tetragonal silver difluoride [I4/mcm], (101) facet, 11.1 Å film by LDA (remark: doubtful: the cells may differ in a second way, such as a distortion that only some of them made, so their differences needn't come from the stated change) => work function φ 7.0 eV
monoclinic Ca₅VO₆ [C2/m], neutral vacant O site (Va_O) (site 2 of 2), 36-atom cell, from the pure elements by r²SCAN (remark: not the ground state) => formation energy E_f 6.9 eV
monoclinic In₃B₂P₂As₃ [Cm] by PBEsol (remark: doubtful: it relaxed to a cell whose proportions differ from the given one's by over 8%) => density of states within about 0.4 eV of the Fermi energy 0.098 states/eV per atom
tetragonal MgMo₂Ni₃ [P4/mmm] by r²SCAN => mean atomic volume 13 A^3/atom